First-principles data

optB88-vdW predicts that ScVO₂Br₂ (Pmm2, no. 25) (remark: doubtful: it includes the strain energy of another functional's geometry) has a mixing enthalpy with respect to Pmmn ScOBr and Pmmn VOBr of 20.29 meV per atom.